Calculations on the first intermediate in the aqueous cleavage of the Si-C bond of Si(OH)3-CH2SiH3 (a cluster model of SiC or SiCO) by acid hydrolysis with H3O⁺ (1 further explicit water, etchant at 1 mol/L, dissociative path; at this point: with the bond whole) with B3LYP-D4/C-PCM yield a Si(central)–C(leaving) bond length of 2.109 angstrom. Calculations on the second transition state in the aqueous cleavage of the Si-C bond of Si(OSiH3)2(OH)-CH3 (a cluster model of a low-k organosilicate) by HF (3 further explicit waters, etchant at 1 mol/L, associative path; at this point: Si-C breaks and H transfer) with B3LYP-D4/C-PCM yield a Si(central)–C(leaving) bond length of 2.060 angstrom and an imaginary-mode frequency ν$_{i}$ (magnitude) of 1239 1/cm. With ωB97X-D3(BJ), we obtain for gaseous SiMe2(SMe)⁺ (singlet, cation of: (methanethiolato)dimethylsilicon) a centre-to-ligand Si–C distance of 1.824 angstrom, a silicon–sulfur distance of 2.025 angstrom, a θ(C–Si–C) of 122 deg, a smallest C–Si–S bond angle of 117 deg and a ∠(C–Si–S)_max of 121 deg. With ωB97X-D3(BJ), we obtain for the first-order saddle point on the gas-phase protolysis pathway from Si(CH$_{3}$)$_{4}$ + HCOOH to Si(CH$_{3}$)$_{3}$(OCHO) + CH$_{4}$ (on the singlet potential energy surface) a d(Si–C) of the breaking bond of 2.14 angstrom, an order of the breaking silicon-carbon bond from Mayer analysis of 0.62, a d(H–O) of the breaking bond of 1.38 angstrom, an order of the breaking hydrogen-oxygen bond from Mayer analysis of 0.35, a r_Si–O (forming bond) of 2.23 angstrom and a BO_Mayer(Si–O) of the forming bond of 0.42. Calculations on gaseous Si(CH2Ph)(OMe)3⁺ (doublet, cation of: (benzyl)trimethoxysilane) with ωB97X-D3(BJ) yield a centre-to-ligand Si–C distance of 1.949 angstrom, a centre-to-ligand Si–O distance of 1.611 angstrom, a smallest C–Si–O bond angle of 102 deg, a ∠(C–Si–O)_max of 109 deg, a min ∠O-Si-O of 110 deg and a ∠(O–Si–O)_max of 116 deg. With ωB97X-D3(BJ), we obtain for the transition state of the gas-phase reaction CoCp(CO)2 + SiH(NH2)3 → CoH(CO)2 + Si(NH2)3(cyclo[CHCHCHCHCH]) (singlet path; second reactant: a molecular model of a hydride on nitride; surface modeled: silicon nitride) (remark: another of the model's groups binds in the highest saddle, which may lie too low) a r_Si–C (forming bond) of 2.12 angstrom and a BO_Mayer(Si–C) of the forming bond of 0.59. Calculations on gaseous Si(iPr)F3⁻ (doublet, anion of: trifluoro(isopropyl)silane) with ωB97X-D3(BJ) (remark: the ion is at best metastable) yield a centre-to-ligand Si–C distance of 1.917 angstrom, a shortest Si–F bond length (central atom to ligand) of 1.656 angstrom, a maximum Si–F distance (central atom to ligand) of 1.710 angstrom, a smallest C–Si–F bond angle of 95 deg, a ∠(C–Si–F)_max of 104 deg and a min ∠F-Si-F of 93 deg. With ωB97X-D3(BJ), we obtain for the transition state of the gas-phase reaction Ru(tmm)(CO)2 + Si(CH3)(OSiH3)3 → Ru(Si(OSiH3)3)(CH3)(tmm)(CO)2 (singlet path; second reactant: a molecular model of a methyl; surface modeled: a low-k organosilicate; tmm: trimethylenemethane) a d(Si–C) of the breaking bond of 1.97 angstrom, an order of the breaking silicon-carbon bond from Mayer analysis of 0.79, a r_Ru–Si (forming bond) of 2.66 angstrom, a BO_Mayer(Ru–Si) of the forming bond of 0.36, a r_Ru–C (forming bond) of 2.38 angstrom and a BO_Mayer(Ru–C) of the forming bond of 0.36.